* amorphous InGaZnO4, Ga atom (bonded to 5 O; 2.86 Å from the defect) at interstitial H (charge +1; as a hydroxyl; nearest metals Zn at 2.2 Å, In at 2.6 Å, Ga at 2.7 Å, In at 2.8 Å and Ga at 2.9 Å): HSE06 on r2SCAN geometries (remark: such values missed their lab check; a learned potential made the glass) NQCC C_Q for Ga-71 -12.0 MHz